DFT results

At the AMSET without the carriers' screening of phonons (r2SCAN's bands fitted to HSE06's, with spin-orbit coupling) level, orthorhombic CaGa₂S₄ (calcium thiogallate) in Cccm shows a POP share of the total electron scattering rate at 600 K (pure crystal) of 97 %, an n-type power factor anisotropy at 600 K (AMSET, best-axis peak over worst-axis value at the same doping) of 8.0, a peak n-type thermoelectric power factor S²σ at 600 K along the most favorable axis, from AMSET of 10.8 μW/(cm K²), an electrical conductivity at an electron concentration of 10¹⁹ cm⁻³ and 600 K (AMSET) of 16 S/cm and an AMSET-calculated mobility at 600 K for an electron concentration of 10¹⁹ cm⁻³ of 10 cm²/Vs. At the AMSET without the carriers' screening of phonons (r2SCAN's bands fitted to HSE06's, with spin-orbit coupling) level, chalcopyrite ZGP in I4̄2d shows a POP share of the total electron scattering rate at 600 K (pure crystal) of 91 %, an n-type power factor anisotropy at 600 K (AMSET, best-axis peak over worst-axis value at the same doping) of 1.2, a peak n-type thermoelectric power factor S²σ at 600 K along the most favorable axis, from AMSET of 79.6 μW/(cm K²), an electrical conductivity at an electron concentration of 10¹⁹ cm⁻³ and 600 K (AMSET) of 151 S/cm and an AMSET-calculated mobility at 600 K for an electron concentration of 10¹⁹ cm⁻³ of 94 cm²/Vs. At the AMSET without the carriers' screening of phonons (r2SCAN's bands fitted to HSE06's, with spin-orbit coupling) level, tetragonal Sr₃AlO₄F in I4/mcm shows a POP share of the total electron scattering rate at 600 K (pure crystal) of 99 %, an n-type power factor anisotropy at 600 K (AMSET, best-axis peak over worst-axis value at the same doping) of 1.1, a peak n-type thermoelectric power factor S²σ at 600 K along the most favorable axis, from AMSET of 1.2 μW/(cm K²), an electrical conductivity at an electron concentration of 10¹⁹ cm⁻³ and 600 K (AMSET) of 13 S/cm and an AMSET-calculated mobility at 600 K for an electron concentration of 10¹⁹ cm⁻³ of 8 cm²/Vs. At the r²SCAN level, cubic BiRhTe in P2₁3 (temperature: 600, carriers: electrons, doping: 19) shows a POP share of the total electron scattering rate at 600 K (pure crystal) of 88 %, an intrinsic electron–polar-phonon scattering rate at 600 K of 26.3 per ps, a deformation potential Ξ of the conduction band of 2.4 eV and an ε_inf specified in the AMSET settings of 31.9. At the AMSET without the carriers' screening of phonons (r2SCAN's bands fitted to HSE06's, with spin-orbit coupling) level, tetragonal BeSnP₂ in I4̄2d shows a POP share of the total electron scattering rate at 600 K (pure crystal) of 88 %, an n-type power factor anisotropy at 600 K (AMSET, best-axis peak over worst-axis value at the same doping) of 1.1, a peak n-type thermoelectric power factor S²σ at 600 K along the most favorable axis, from AMSET of 47.1 μW/(cm K²), an electrical conductivity at an electron concentration of 10¹⁹ cm⁻³ and 600 K (AMSET) of 117 S/cm and an AMSET-calculated mobility at 600 K for an electron concentration of 10¹⁹ cm⁻³ of 73 cm²/Vs. At the AMSET without the carriers' screening of phonons (r2SCAN's bands fitted to HSE06's, with spin-orbit coupling) level, PS2 in P21 shows a POP share of the total electron scattering rate at 600 K (pure crystal) of 88 %, an n-type power factor anisotropy at 600 K (AMSET, best-axis peak over worst-axis value at the same doping) of 22.6, a peak n-type thermoelectric power factor S²σ at 600 K along the most favorable axis, from AMSET of 24.8 μW/(cm K²), an electrical conductivity at an electron concentration of 10¹⁹ cm⁻³ and 600 K (AMSET) of 13 S/cm and an AMSET-calculated mobility at 600 K for an electron concentration of 10¹⁹ cm⁻³ of 8 cm²/Vs. At the AMSET without the carriers' screening of phonons (r2SCAN's bands fitted to HSE06's, with spin-orbit coupling) level, Ba2ZnAs2 in Ibam shows a POP share of the total electron scattering rate at 600 K (pure crystal) of 98 %, an n-type power factor anisotropy at 600 K (AMSET, best-axis peak over worst-axis value at the same doping) of 1.7, a peak n-type thermoelectric power factor S²σ at 600 K along the most favorable axis, from AMSET of 14.7 μW/(cm K²), an electrical conductivity at an electron concentration of 10¹⁹ cm⁻³ and 600 K (AMSET) of 16 S/cm and an AMSET-calculated mobility at 600 K for an electron concentration of 10¹⁹ cm⁻³ of 10 cm²/Vs. According to AMSET without the carriers' screening of phonons (r2SCAN's bands fitted to HSE06's, with spin-orbit coupling), triclinic AgZn₃InS₅ in P1 has a POP share of the total electron scattering rate at 600 K (pure crystal) of 96 %, an n-type power factor anisotropy at 600 K (AMSET, best-axis peak over worst-axis value at the same doping) of 1.1, a peak n-type thermoelectric power factor S²σ at 600 K along the most favorable axis, from AMSET of 4.0 μW/(cm K²), an electrical conductivity at an electron concentration of 10¹⁹ cm⁻³ and 600 K (AMSET) of 95 S/cm and an AMSET-calculated mobility at 600 K for an electron concentration of 10¹⁹ cm⁻³ of 59 cm²/Vs. According to AMSET without the carriers' screening of phonons (r2SCAN's bands fitted to HSE06's, with spin-orbit coupling), YBi3Te6 in R3m has a POP share of the total electron scattering rate at 600 K (pure crystal) of 91 %, an n-type power factor anisotropy at 600 K (AMSET, best-axis peak over worst-axis value at the same doping) of 25.0, a peak n-type thermoelectric power factor S²σ at 600 K along the most favorable axis, from AMSET of 16.5 μW/(cm K²), an electrical conductivity at an electron concentration of 10¹⁹ cm⁻³ and 600 K (AMSET) of 121 S/cm and an AMSET-calculated mobility at 600 K for an electron concentration of 10¹⁹ cm⁻³ of 52 cm²/Vs. At the AMSET without the carriers' screening of phonons (r2SCAN's bands fitted to HSE06's, with spin-orbit coupling) level, tetragonal Ag₂MgSiTe₄ in I4̄2m shows a POP share of the total electron scattering rate at 600 K (pure crystal) of 90 %, an n-type power factor anisotropy at 600 K (AMSET, best-axis peak over worst-axis value at the same doping) of 2.7, a peak n-type thermoelectric power factor S²σ at 600 K along the most favorable axis, from AMSET of 10.9 μW/(cm K²), an electrical conductivity at an electron concentration of 10¹⁹ cm⁻³ and 600 K (AMSET) of 120 S/cm and an AMSET-calculated mobility at 600 K for an electron concentration of 10¹⁹ cm⁻³ of 75 cm²/Vs. At the AMSET without the carriers' screening of phonons (r2SCAN's bands fitted to HSE06's, with spin-orbit coupling) level, rhombohedral CaHfN₂ in R3̄m shows a POP share of the total electron scattering rate at 600 K (pure crystal) of 98 %, an n-type power factor anisotropy at 600 K (AMSET, best-axis peak over worst-axis value at the same doping) of 1.0, a peak n-type thermoelectric power factor S²σ at 600 K along the most favorable axis, from AMSET of 12.8 μW/(cm K²), an electrical conductivity at an electron concentration of 10¹⁹ cm⁻³ and 600 K (AMSET) of 70 S/cm and an AMSET-calculated mobility at 600 K for an electron concentration of 10¹⁹ cm⁻³ of 44 cm²/Vs. At the AMSET without the carriers' screening of phonons (r2SCAN's bands fitted to HSE06's, with spin-orbit coupling) level, rhombohedral HgGa₄As₄Se in R3m shows a POP share of the total electron scattering rate at 600 K (pure crystal) of 95 %, an n-type power factor anisotropy at 600 K (AMSET, best-axis peak over worst-axis value at the same doping) of 1.2, a peak n-type thermoelectric power factor S²σ at 600 K along the most favorable axis, from AMSET of 8.1 μW/(cm K²), an electrical conductivity at an electron concentration of 10¹⁹ cm⁻³ and 600 K (AMSET) of 775 S/cm and an AMSET-calculated mobility at 600 K for an electron concentration of 10¹⁹ cm⁻³ of 484 cm²/Vs.